1. SnTlLiF4 (P21/m, No. 11): DFT-r2SCAN energy above hull 64 meV/atom, cohesive energy 3.93 eV/atom, density 5.67 g/cm³, formation energy with spin-orbit coupling -2.410 eV/atom